{"compound": "WGeSi(1 0 0)", "space_group": "Ibam", "system": "12.0 Å thick film", "method": "GGA-PBEsol", "specific surface energy [J/m^2]": 2.27}
{"compound": "Al₄SiO₈(0 0 1)", "space_group": "C2/m", "system": "22.3 Å thick film", "method": "rigid-ion Morse (force field)", "specific surface energy [J/m^2]": 2.61}
{"compound": "NaLaOSe(112̄0)", "space_group": "R3m", "system": "6.0 Å thick film", "method": "GGA-PBE", "specific surface energy [J/m^2]": 0.55}
{"compound": "Y₂Sc₃N₅(0 1 0)", "space_group": "Immm", "system": "4.7 Å thick film", "method": "r²SCAN", "remark": "doubtful: it includes the strain energy of another functional's geometry", "specific surface energy [J/m^2]": 1.10}
{"compound": "Ba₂CaB₂O₆(1 0 0)", "space_group": "C2/m", "system": "8.4 Å thick film", "method": "GGA-PBEsol", "specific surface energy [J/m^2]": 0.85}
{"compound": "titanium aluminide(0 0 1)", "space_group": "C2/m", "system": "4.3 Å thick film", "method": "PET-MAD-S 1.6 (machine-learned potential)", "specific surface energy [J/m^2]": 2.25}
{"compound": "GeSiO4", "space_group": "Cmmm", "system": "(010) surface, 9.2 Å film", "method": "rigid-ion Morse (force field)", "specific surface energy [J/m^2]": 1.95}
{"compound": "zinc-blende GaBi", "space_group": "F-43m", "system": "(110) surface, 13.4 Å film", "method": "revPBE+D3(BJ)", "remark": "doubtful: it includes the strain energy of another functional's geometry", "specific surface energy [J/m^2]": 0.60}
{"compound": "Hg2ZnS2Se", "space_group": "P3m1", "system": "(11-20) surface, 8.3 Å film", "method": "r²SCAN", "specific surface energy [J/m^2]": 0.19}
{"compound": "MnP-type zirconium monotelluride(1 0 0)", "space_group": "Pnma", "system": "11.1 Å thick film", "method": "GGA-PBE", "specific surface energy [J/m^2]": 1.26}
{"compound": "CdHgSSe", "space_group": "P3m1", "system": "(11-20) surface, 4.3 Å film", "method": "PET-OMAD-S (machine-learned potential)", "specific surface energy [J/m^2]": 0.22}
{"compound": "Fe₂Co₂Ni(0 0 1)", "space_group": "C2/m", "system": "5.5 Å thick film", "method": "GGA-PBE", "specific surface energy [J/m^2]": 2.58}
{"compound": "rhombohedral cadmium metastannate(0001)", "system": "9.9 Å thick film", "method": "MACE-MPA-0 (machine-learned potential)", "specific surface energy [J/m^2]": 0.62}
{"compound": "tetragonal copper(I) sulfide(0 0 1)", "system": "10.4 Å thick film", "method": "GGA-PBEsol", "specific surface energy [J/m^2]": 0.62}
{"compound": "zinc telluride(1 1 0)", "space_group": "F4̄3m", "system": "10.9 Å thick film", "method": "bond-order (force field)", "specific surface energy [J/m^2]": 0.74, "measured": "surface energy = 0.56 J/m² ((110) face, fracture energy, fracture experiments)"}
{"compound": "PtNiGa₂(1 1 0)", "space_group": "P4/mmm", "system": "6.4 Å thick film", "method": "GGA-PBE", "remark": "doubtful: it includes the strain energy of another functional's geometry", "specific surface energy [J/m^2]": 0.66}
{"compound": "Ta₂NbCN₂(0 1 0)", "space_group": "Amm2", "system": "18.3 Å thick film", "method": "GGA-PBEsol", "specific surface energy [J/m^2]": 3.58}
{"compound": "Pt₂GeSi(0 1 0)", "space_group": "Pmc2₁", "system": "18.0 Å thick film", "method": "r²SCAN", "remark": "doubtful: it includes the strain energy of another functional's geometry", "specific surface energy [J/m^2]": 1.82}
{"compound": "CoCu", "space_group": "P-6m2", "system": "(11-20) surface, 3.7 Å film", "method": "r²SCAN", "remark": "doubtful: it includes the strain energy of another functional's geometry", "specific surface energy [J/m^2]": 2.19}
{"compound": "ZnSiN2", "space_group": "R3m", "system": "(11-20) surface, 6.1 Å film", "method": "LDA", "remark": "doubtful: it includes the strain energy of another functional's geometry", "specific surface energy [J/m^2]": 1.68}
{"compound": "MnCoNi2", "space_group": "Pmmm", "system": "(110) surface, 4.1 Å film", "method": "PET-OMat-S (machine-learned potential)", "remark": "not the ground state", "specific surface energy [J/m^2]": 1.90}
{"compound": "CaF2-type cobalt disilicide(1 1 1)", "system": "6.1 Å thick film", "method": "GGA-PBE", "remark": "doubtful: it includes the strain energy of another functional's geometry", "specific surface energy [J/m^2]": 1.42}
{"compound": "InAl₂NP₂(112̄0)", "space_group": "P3m1", "system": "3.7 Å thick film", "method": "GGA-PBE", "specific surface energy [J/m^2]": 0.22}
{"compound": "monoclinic gallium(III) selenide(0 1 0)", "system": "11.7 Å thick film", "method": "LDA", "remark": "doubtful: it includes the strain energy of another functional's geometry", "specific surface energy [J/m^2]": 0.51}
{"compound": "Pb₂SSe(1 1 0)", "space_group": "P4mm", "system": "12.3 Å thick film", "method": "PET-OMAD-S (machine-learned potential)", "specific surface energy [J/m^2]": 0.20}
{"compound": "L12 Ni₃Pt(1 1 1)", "system": "4.2 Å thick film", "method": "GGA-PBEsol", "specific surface energy [J/m^2]": 2.10}
{"compound": "tantalum pentoxide(0 1 0)", "space_group": "Cmmm", "system": "6.5 Å thick film", "method": "r²SCAN+D3(BJ)-ATM", "specific surface energy [J/m^2]": 0.93}
{"compound": "zirconium germanate(0 0 1)", "space_group": "I4₁/a", "system": "10.5 Å thick film", "method": "PET-OMAD-S+D3(BJ) (machine-learned potential)", "specific surface energy [J/m^2]": 1.48}
{"compound": "cubic gallium phosphide(1 1 0)", "system": "9.6 Å thick film", "method": "GGA-PBE", "remark": "doubtful: it includes the strain energy of another functional's geometry", "specific surface energy [J/m^2]": 0.76, "measured": "surface energy = 1.5 J/m² (single crystal, (110) face, indentation bend fracture)"}
{"compound": "CsKF₂(1 1 0)", "space_group": "P4/mmm", "system": "11.4 Å thick film", "method": "WC", "remark": "doubtful: it includes the strain energy of another functional's geometry", "specific surface energy [J/m^2]": 0.08}
{"compound": "MnAu₂(0 0 1)", "space_group": "I4/mmm", "system": "12.9 Å thick film", "method": "MACE-MPA-0 (machine-learned potential)", "specific surface energy [J/m^2]": 1.07}
{"compound": "InAl₂Sb₃(1 0 0)", "space_group": "I4̄m2", "system": "11.1 Å thick film", "method": "GGA-PBEsol", "specific surface energy [J/m^2]": 0.56}